{"compound": "TaO2F(001) surface", "space_group": "P4/mmm", "method": "r2SCAN+rVV10", "surface energy [J/m²]": 0.73}
{"compound": "TlAcTe2", "space_group": "Fm-3m", "system": "(111) surface", "method": "r2SCAN+rVV10", "surface energy [J/m²]": 0.46}
{"compound": "NdPt4Ge12", "space_group": "Im-3", "system": "(110) surface", "method": "DFT-r2SCAN", "surface energy [J/m²]": 1.06}
{"compound": "MgIBr(10-11) surface", "space_group": "P-3m1", "method": "r2SCAN+rVV10", "surface energy [J/m²]": 0.25}
{"compound": "LiPt3P(21-31) surface", "space_group": "P-62m", "system": "another cut", "method": "DFT-r2SCAN", "surface energy [J/m²]": 1.19}
{"compound": "demicheleite-(Cl) (BiSCl)", "system": "(100) face", "method": "r2SCAN+rVV10", "surface energy [J/m²]": 0.28}
{"compound": "AcThB2C2(11-1) surface", "space_group": "P2/m", "method": "DFT-r2SCAN", "surface energy [J/m²]": 0.79}
{"compound": "Ce2BiN2(101) surface", "space_group": "I4/mmm", "method": "r2SCAN+rVV10", "surface energy [J/m²]": 1.03}
{"compound": "scheelite-type SrWO4(114) surface", "method": "r2SCAN+rVV10", "surface energy [J/m²]": 0.82}
{"compound": "LaIrSi2(111) surface", "space_group": "Cmcm", "method": "DFT-r2SCAN", "surface energy [J/m²]": 1.37}
{"compound": "anti-ThCr2Si2-type La2BiO2(101) surface", "method": "r2SCAN+rVV10", "surface energy [J/m²]": 0.93}
{"compound": "TaTc(110) surface", "space_group": "Pm-3m", "method": "DFT-PBE", "surface energy [J/m²]": 2.95}
{"compound": "PbCd2Br6", "space_group": "R-3m", "system": "(01-12) surface", "method": "r2SCAN+rVV10", "surface energy [J/m²]": 0.25}
{"compound": "ZrSiS4(001) surface", "space_group": "P-1", "method": "r2SCAN+rVV10", "surface energy [J/m²]": 0.13}
{"compound": "Ca2AcMg4Ge4(110) surface", "space_group": "Immm", "method": "DFT-r2SCAN", "surface energy [J/m²]": 0.89}
{"compound": "Ta2B", "space_group": "I4/mcm", "system": "(211) surface", "method": "DFT-r2SCAN", "surface energy [J/m²]": 3.25}